Calculated properties

tetragonal Cu2MnGaSe4 (I-4) | DFT (PBEsol) | average volume per atom: 21 Å³ per atom
orthorhombic KLaAl2Ge2 (Pmm2) | DFT (PBE) | average volume per atom: 26 Å³ per atom
NaSi5 (P-421m) | DFT (PBEsol) | average volume per atom: 18 Å³ per atom
SnSiO4 (F-43m) | DFT (PBE) | average volume per atom: 23 Å³ per atom
orthorhombic ordered Zr0.5Ti0.5Si (Pmmm), at 12 GPa | MACE-MPA-0 (machine-learned potential) (remark: doubtful: it relaxed to a cell whose proportions differ from the given one's by over 8%) | average volume per atom: 15 Å³ per atom
Sn2GeSi5 (Cm) | MACE-MPA-0 (machine-learned potential) | average volume per atom: 24 Å³ per atom
trigonal ordered In0.5Ga0.5Sb (P3m1) | MACE-MPA-0+D3(BJ) (machine-learned potential) | average volume per atom: 32 Å³ per atom
orthorhombic ScPb2NbO6 (Pmm2) | SevenNet-0+D3(BJ) (machine-learned potential) | average volume per atom: 14 Å³ per atom